Simulation summary

compound & system & method & remark & E_rel with respect to Si_ads [eV] \\
\hline
subsurface Si interstitial at the Al-terminated Al3Ta(110) surface & Si areal density 1.4 nm⁻², energetically preferred site between 2.15 and 5 Å deep & BEEF-vdW on rescaled rev-vdW-DF2 geometries & the same calculation in rev-vdW-DF2 missed its lab check on pure metals; metastable, as a structure with a displaced host atom lies over 1 eV lower; reference state: metastable, as a structure with a displaced host atom lies lower & 2.57 \\